With r²SCAN, we obtain for U9N8 (C2/m, monoclinic) (remark: the magnetic order is undecided) a magnetic moment of 0.00 μB/atom.